First-principles data

At the DFT (LDA) level, Au₂CuSn₃ (C2/m) (biaxially strained by +1% in the (001) plane) shows an electronic density of states near the Fermi level (within about 0.4 eV) of 0.389 states/eV per atom.

According to DFT (LDA), Pt4SSeTe6 (Pm) has an electronic density of states near the Fermi level (within about 0.4 eV) of 0.398 states/eV per atom.

At the SCAN level, TiTaNbC₃ (P-3m1) (P = 8 GPa) shows an electronic density of states near the Fermi level (within about 0.4 eV) of 0.291 states/eV per atom.

According to DFT-PBE, CoNiGe₄ (P4/nmm) has an electronic density of states near the Fermi level (within about 0.4 eV) of 0.421 states/eV per atom.